Computed values

Compound & Space group & Functional & Remark & Computed electronic band gap [eV] & experiment \\
\hline
MgAl$_{2}$Te$_{4}$ & Amm2 & r²SCAN+rVV10 & - & 1.0 & - \\
BiRu3IrTe3Se4 & R3 & DFT-HSE06 & - & 0.4 & - \\
Sc$_{5}$Si$_{2}$S$_{3}$ & Pmmn & DFT-r2SCAN & - & 0.0 & - \\
Mg2FeH6 & Fm-3m & DFT-HSE06 & - & 4.3 & - \\
Li$_{4}$CaSn$_{2}$Ge$_{2}$Te$_{7}$ & C2/m & r²SCANh & - & 1.4 & - \\
Os$_{2}$Ir$_{3}$ & R$\bar{3}$m & revTPSS & - & 0.0 & - \\
TlYS$_{2}$ & R$\bar{3}$m & DFT-HSE06 & - & 2.1 & - \\
rock-salt indium antimonide & - & r²SCAN+rVV10 & - & 0.0 & InSb (zincblende, F-43m): band gap = 0.18 eV (298 K) \\
CdSb2Te4 & R-3m & r²SCAN+rVV10 & - & 0.3 & - \\
MgAl3SiN5 & P21 & DD-r²SCANH & - & 6.8 & - \\
MgIn$_{3}$SnP$_{5}$ & Cm & DD-r²SCANH with spin-orbit coupling & - & 1.4 & - \\
FeN & Fm-3m & DFT-HSE06 & - & 0.7 & - \\
Li3LaBi2Te2O12 & I41/acd & DFT-HSE06 & - & 4.2 & - \\
MgSn$_{3}$Ge$_{4}$Te$_{8}$ & R3m & r²SCAN+rVV10 & - & 0.3 & - \\
NaAu3Ga4S8 & P1 & r²SCANh & - & 2.6 & - \\
AgScSe2 & P-3m1 & DFT-HSE06 & - & 1.6 & - \\
Mg$_{3}$Al$_{4}$N$_{6}$ & P$\bar{3}$m1 & GW (G0W0@r²SCAN) & - & 2.2 & - \\
Ca$_{10}$Sc$_{2}$N$_{7}$ & P$\bar{3}$m1 & DFT-PBEsol & - & 0.0 & - \\
Tl$_{2}$GeS$_{4}$ & P$\bar{1}$ & DD-r²SCANH with spin-orbit coupling & - & 2.8 & - \\
Lu$_{2}$GeO$_{5}$ & Pnnm & r²SCANh & - & 5.0 & - \\
ZnSn$_{7}$O$_{8}$ & R3 & r²SCAN+rVV10 & - & 1.9 & - \\
F6 Rb3 Tb1 & I4/mmm & DD-r²SCANH & 4f levels left out & 10.8 & - \\
Ca$_{3}$Pr$_{5}$Zn$_{4}$ & P4/mmm & DFT-r2SCAN & 4f levels left out & 0.0 & - \\
CdZnAs4 & P21/c & DFT-r2SCAN & - & 0.6 & - \\